Simulation summary

At the r²SCAN+rVV10 level, BaSrSb4 [Pm] shows an interband part of Im ε(ω) at a photon energy of 3 eV of 15 and an interband part of Im ε(ω) at a photon energy of 5 eV of 7.9.